First-principles data

Crystal  Symmetry  Case  Theory  Remark  Result  lab value
Pt2Ni2Ga3Al3  Pm  -  RPBE  -  density of states within about 0.2 eV of the Fermi level 0.231 states/eV per atom  -
C15 LuNi2  -  -  optB88-vdW  -  density of states within about 0.2 eV of the Fermi level 0.639 states/eV per atom  -
praseodymium nitride (PrN)  Fm-3m, cubic  -  DFT (r2SCAN)  -  density of states within about 0.2 eV of the Fermi level 2.045 states/eV per atom; mean Fermi velocity 0.426 10⁵ m/s; spin polarisation near the Fermi level 97.54 %; largest spin moment on one atom 1.841 μB  -
Fe-Pt-Ni compound FePtNi2  P-6m2, hexagonal  -  DFT (PBE)  -  density of states within about 0.2 eV of the Fermi level 1.059 states/eV per atom; mean Fermi velocity 2.965 10⁵ m/s; spin polarisation near the Fermi level -65.36 %; largest spin moment on one atom 2.720 μB  -
scandium gallium carbide (Sc3GaC)  Pm-3m, cubic  -  DFT (PBE)  doubtful  density of states within about 0.2 eV of the Fermi level 0.158 states/eV per atom  -
Mn2AuAl  Pmmm  -0.75% biaxial strain in the (001) plane  DFT (LDA)  -  density of states within about 0.2 eV of the Fermi level 0.903 states/eV per atom; mean Fermi velocity 2.773 10⁵ m/s; spin polarisation near the Fermi level -31.69 %; largest spin moment on one atom 2.646 μB  -
Ag2ClI  Amm2, orthorhombic  -  rev-vdW-DF2  doubtful  density of states within about 0.2 eV of the Fermi level 0.031 states/eV per atom  -
strontium zirconium ruthenium oxide (Sr2ZrRuO6)  C2/m, monoclinic  under uniaxial strain of -1.5% in the [100] direction  DFT (PBE)  -  density of states within about 0.2 eV of the Fermi level 0.269 states/eV per atom; spin polarisation near the Fermi level -98.31 %; largest spin moment on one atom 1.343 μB; energy relative to the unstrained cell 1.789 meV/atom; uniaxial stress, positive in tension -2.892 GPa  -
fcc Fe  -  -  DFT (r2SCAN)  not the ground state  density of states within about 0.2 eV of the Fermi level 0.812 states/eV per atom; mean Fermi velocity 4.345 10⁵ m/s; spin polarisation near the Fermi level -68.36 %; largest spin moment on one atom 2.853 μB  ordered moment = 0.7 μB (fcc, for Fe, metastable fcc phase)
tantalum niobium carbide (TaNbC2)  R-3m, rhombohedral  -  DFT (PBEsol)  -  density of states within about 0.2 eV of the Fermi level 0.352 states/eV per atom  -
GeNb3Ni3Si2Sn  Pm, monoclinic  -  DFT (PBEsol)  -  density of states within about 0.2 eV of the Fermi level 0.604 states/eV per atom  -
Na2BaNBr  P4/mmm  on the lattice of Na2BaNI  PW91+SOC  -  density of states within about 0.2 eV of the Fermi level 0.347 states/eV per atom  -
Pt2SSe2Te  Pm, monoclinic  (100)-plane biaxial strain: -1.2%  PBE+D3(BJ)  -  density of states within about 0.2 eV of the Fermi level 0.258 states/eV per atom; energy relative to the unstrained cell 3.495 meV/atom; mean in-plane stress, positive in tension -2.235 GPa  -
Ru  Im-3m  -  DFT (LDA)  -  density of states within about 0.2 eV of the Fermi level 1.845 states/eV per atom; mean Fermi velocity 3.889 10⁵ m/s  -
MnZn  Pm-3m  +2% biaxial strain in the (110) plane  DFT (PBEsol)  -  density of states within about 0.2 eV of the Fermi level 0.529 states/eV per atom; mean Fermi velocity 2.859 10⁵ m/s; largest spin moment on one atom 2.853 μB; energy relative to the unstrained cell 8.496 meV/atom; mean in-plane stress, positive in tension 5.067 GPa  unstrained Mn0.50Zn0.50 (alloy, β1, CsCl type, Pm-3m): ordered moment = 3.4 μB (for Mn, canted, total Mn moment, neutron diffraction)
B2 AlPd  Pm-3m, cubic  under uniaxial strain of +0.8% in the [110] direction  DFT (PBEsol)  -  density of states within about 0.2 eV of the Fermi level 0.316 states/eV per atom; energy relative to the unstrained cell 0.340 meV/atom; uniaxial stress, positive in tension 1.109 GPa  -
CGe3  C2/m, monoclinic  +2% equibiaxial strain in (010), other strain components zero  DFT (PBE)  -  density of states within about 0.2 eV of the Fermi level 0.092 states/eV per atom; energy relative to the unstrained cell 9.104 meV/atom; mean in-plane stress, positive in tension 3.927 GPa  -
Ru2FeNi  C2/m  +1.2% biaxial strain in the (001) plane  PW91  -  density of states within about 0.2 eV of the Fermi level 1.146 states/eV per atom; mean Fermi velocity 3.571 10⁵ m/s; spin polarisation near the Fermi level -5.04 %; largest spin moment on one atom 2.406 μB  -
Sn3WS4Se4  -  sheet, on the lattice of Mo3WS4Se4  DFT (LDA)  -  density of states within about 0.2 eV of the Fermi level 0.530 states/eV per atom  -
strontium gold indium nitride (Sr4AuInN2)  Amm2, orthorhombic  -  DFT (PBE)  -  density of states within about 0.2 eV of the Fermi level 0.286 states/eV per atom  -
titanium tantalum niobium carbide (TiTaNbC3)  I4mm, tetragonal  (001)-plane biaxial strain: -1.6%  DFT (r2SCAN)  -  density of states within about 0.2 eV of the Fermi level 0.315 states/eV per atom; energy relative to the unstrained cell 13.79 meV/atom; mean in-plane stress, positive in tension -12.74 GPa  -
niobium zirconium silicide (NbZr3Si4)  Pmmm, orthorhombic  -  DFT (LDA)  -  density of states within about 0.2 eV of the Fermi level 0.532 states/eV per atom  -
FMnO5ScSr2  Pmmm, orthorhombic  -  DFT (r2SCAN)  not the ground state; doubtful  density of states within about 0.2 eV of the Fermi level 0.078 states/eV per atom; spin polarisation near the Fermi level 23.94 %  -
silver telluride (AgTe3)  Im-3m, cubic  under uniaxial strain of -1.5% in the [111] direction  DFT (LDA)  doubtful  density of states within about 0.2 eV of the Fermi level 0.384 states/eV per atom; mean Fermi velocity 8.468 10⁵ m/s  -